When VSI (P2$_{1}$/m) is calculated with hybrid DFT (HSE06), the calculated band gap is 1.03 eV.
We ran DFT (r2SCAN) on MgSO3·5H2O (P1) and found that its density is 1.94 g/cm³, its energy above competing phases is 43 meV/atom and its cohesive energy is 3.82 eV/atom.
When Au4MoTe4 (P1) is calculated with r2SCAN+rVV10, the energy of formation is -0.06 eV/atom.
When MgCuGe$_{3}$N$_{5}$ (P222$_{1}$) is calculated with DFT (r2SCAN), the net moment is 0.00 μB/atom.
We ran DFT (r2SCAN) on the yttrium boride Y$_{5}$B$_{2}$ (Cmmm) and found that its energy of formation is -0.17 eV/atom.
We ran DFT (r2SCAN) on YBeVO4 (P21/m) and found that its largest atomic moment is 1.47 μB, its magnetisation is 0.00 T and its lead of parallel spins over the best other order is -6 meV per magnetic atom.
We ran DFT (r2SCAN) on intermetallic TaCo$_{3}$ (Pmma) and found that its density is 11.69 g/cm³, its energy above competing phases is 103 meV/atom, its cohesive energy is 5.53 eV/atom and its states at Fermi level is 0.73 per eV per atom. In experiments on TaCo3 (α, Cu3Au type, Pm-3m), the density is 12.25 g/cm³ (X-ray density, metastable phase, X-ray diffraction).
When the magnesium vanadium oxide Mg$_{8}$VO$_{9}$ (P$\bar{3}$m1) is calculated with r2SCAN+U, the bulk modulus is 169 GPa.